Simulation summary

Compound & Case & Functional & Remark & (0/-1) charge transition level above the VBM of amorphous InGa3Zn2O8 [eV] & Thermodynamic transition level (0/-1), energy below the conduction band minimum of amorphous InGa3Zn2O8 [eV] & (0/-1) charge transition level above the VBM of amorphous Al2O3 [eV] & Thermodynamic transition level (0/-1), energy below the conduction band minimum of amorphous Al2O3 [eV] \\
\hline
N on O's site near the interface of amorphous Al2O3 on amorphous InGa3Zn2O8 & 1.1 Å into the amorphous InGa3Zn2O8 from interface 1, at a site bonded to 2 Ga + 1 In & DFT-HSE06 & one site in one model; a metastable level; this method missed its lab check & 1.60 & 1.26 & 1.35 & 4.09 \\